Task: estimate the r²SCAN result for lattice diffusion of Bi in fcc Rh (remark: this method missed its lab check).
Answer: migration barrier of the Bi_Rh–V_Rh complex 1.98 eV